{"compound": "single gold adatom at the B-type step edge, with its triangular microfacet, on ruthenium (0001)", "method": "transition-state theory on RPBE with PBEsol's prefactor", "remark": "the same calculation in r2SCAN+rVV10 missed its lab check on barriers", "rate per path of descending the step by a hop (25 °C) [s⁻¹]": 6.5e+06, "rate per path of descending the step by a hop (100 °C) [s⁻¹]": 7.1e+07, "rate per path of descending the step by a hop (250 °C) [s⁻¹]": 1.1e+09, "rate per path of descending the step by a hop (400 °C) [s⁻¹]": 5e+09}
{"compound": "single Zn adatom at an A-type step on Zn(0001)", "method": "transition-state theory on RPBE with r2SCAN+rVV10's prefactor", "remark": "the same calculation in r2SCAN+rVV10 missed its lab check on barriers; the prefactor is assumed, and may be tenfold off; only a scale, as the barrier is under 3 kT", "rate per path of descending the step by a hop (25 °C) [s⁻¹]": 1.7e+11, "rate per path of descending the step by a hop (100 °C) [s⁻¹]": 2.3e+11, "rate per path of descending the step by a hop (250 °C) [s⁻¹]": 3.3e+11, "rate per path of descending the step by a hop (400 °C) [s⁻¹]": 4e+11}